Calculated properties

| compound | case | functional | remark | internuclear distance of the scissile Si–B bond to the leaving group [Å] |
|---|---|---|---|---|
| intermediate in the aqueous cleavage of the Si-B bond of SiH2(OH)-BH3⁻ (a cluster model of boron-doped silicon) by F⁻ | 3 further explicit waters, etchant at 1 mol/L, direct path with no adduct; at this point: with the bond whole | B3LYP-D4/C-PCM | continuum solvation is poor at so high a charge | 2.456 |